Computed values

## orthorhombic Mo-Ru-Al compound MoRuAl$_{4}$ (Cmmm, No. 65), (100) surface plane, 9.0-Å-thick slab
vdW-DF-C09 results
remark: doubtful: it includes the strain energy of another functional's geometry
surface energy: 2.04 J/m2

## monoclinic calcium ruthenium rhodium oxide (Ca$_{2}$RuRhO$_{6}$) (C2/m, No. 12), (110) surface plane, 5.9-Å-thick slab
PBEsol results
surface energy: 1.51 J/m2

## tetragonal Ti-Fe-Pd compound Ti$_{3}$Fe$_{2}$Pd (P4/mmm, No. 123), (110) surface plane, 10.1-Å-thick slab
PBEsol results
surface energy: 2.35 J/m2

## cubic GeMn$_{4}$S$_{8}$ (F$\bar{4}$3m, No. 216), (001) surface plane, 4.6-Å-thick slab
r2SCAN+rVV10 results
remark: doubtful: it includes the strain energy of another functional's geometry
surface energy: 0.30 J/m2

## CaLaZn (I4mm), (100) surface, 7.2 Å film
WC results
remark: doubtful: it includes the strain energy of another functional's geometry
surface energy: 1.08 J/m2

## Pd5Te (C2/m), (110) surface, 9.2 Å film
vdW-DF-cx results
remark: doubtful: it includes the strain energy of another functional's geometry
surface energy: 1.42 J/m2

## tetragonal barium magnesium bismuth hydride (BaMgBiH) (P4/nmm, No. 129), (100) surface plane, 4.7-Å-thick slab
MACE-MPA-0 (machine-learned potential) results
surface energy: 0.56 J/m2

## orthorhombic potassium gallium hydride (KGaH$_{2}$) (Cmcm, No. 63), (001) surface plane, 18.0-Å-thick slab
HISS results
remark: doubtful: it includes the strain energy of another functional's geometry
surface energy: 0.74 J/m2

## Rh4Ni (I4/m), (100) surface, 8.8 Å film
HSE06 results
remark: doubtful: it includes the strain energy of another functional's geometry
surface energy: 2.74 J/m2

## monoclinic indium gallium aluminum antimonide (InGa$_{4}$AlSb$_{6}$) (Cm, No. 8), (010) surface plane, 19.6-Å-thick slab
PBEsol results
surface energy: 0.46 J/m2

## rhombohedral Zn-Sn-Bi compound ZnSn$_{2}$Bi (R3m, No. 160), (11$\bar{2}$0) surface plane, 8.7-Å-thick slab
sX-LDA results
remark: doubtful: it includes the strain energy of another functional's geometry
surface energy: 0.44 J/m2

## monoclinic gallium aluminum nitride (GaAl$_{2}$N$_{3}$) (C2/m, No. 12), (100) surface plane, 6.2-Å-thick slab
r2SCAN results
surface energy: 1.28 J/m2

## CoNi4Cu5 (C2/m), (100) surface, 18.6 Å film
EAM (force field) results
surface energy: 1.86 J/m2

## trigonal Pd-Cu compound Pd$_{2}$Cu$_{7}$ (P$\bar{3}$1m, No. 162), (11$\bar{2}$0) surface plane, 4.5-Å-thick slab
MACE-MPA-0 (machine-learned potential) results
surface energy: 1.44 J/m2

## tetragonal Pd-Tl compound PdTl$_{2}$ (I4/mcm, No. 140), (101) surface plane, 4.4-Å-thick slab
PET-OMat-S (machine-learned potential) results
surface energy: 0.42 J/m2

## TiPtCuAl (F-43m), (110) surface, 4.3 Å film
PET-OMat-S (machine-learned potential) results
surface energy: 1.58 J/m2

## AuCuF6 (P21/c), (010) surface, 13.8 Å film
PBEsol results
surface energy: 0.51 J/m2

## orthorhombic ordered Hf$_{1.5}$Zr$_{0.5}$Co (Pmc2$_{1}$, No. 26), (110) surface plane, 7.6-Å-thick slab
HSE06 results
remark: doubtful: it includes the strain energy of another functional's geometry
surface energy: 2.25 J/m2

## B-type O$_{3}$Y$_{2}$, (001) surface plane, 14.0-Å-thick slab
SevenNet-0 (machine-learned potential) results
surface energy: 1.81 J/m2
experimental value: O3Y2 (monoclinic, C2/m): mean surface energy = 2.78 J/m² (surface enthalpy)

## Ti3W3Al2 (R32), (10-10) surface, 6.1 Å film
EAM (force field) results
surface energy: 1.51 J/m2

## trigonal ordered Sn$_{0.5}$Si$_{1.5}$GeC (P3m1, No. 156), (11$\bar{2}$0) surface plane, 9.0-Å-thick slab
r2SCAN results
surface energy: 0.81 J/m2

## tetragonal BrCl$_{3}$Cs$_{2}$Sn (I4mm, No. 107), (100) surface plane, 5.5-Å-thick slab
r2SCAN+SOC results
remark: doubtful: it includes the strain energy of another functional's geometry
surface energy: 0.09 J/m2

## trigonal As$_{2}$MgO$_{6}$ (P$\bar{3}$1m, No. 162), (11$\bar{2}$0) surface plane, 9.6-Å-thick slab
SCAN+rVV10 results
remark: doubtful: it includes the strain energy of another functional's geometry
surface energy: 1.61 J/m2

## trigonal yttrium gallium germanide (YGaGe) (P3m1, No. 156), (11$\bar{2}$0) surface plane, 4.1-Å-thick slab
LDA results
remark: doubtful: it includes the strain energy of another functional's geometry
surface energy: 1.25 J/m2